1. AlCsTe2 (#15): DFT-r2SCAN average distance d_avg from Cs to the 8 nearest atoms 4.067 Å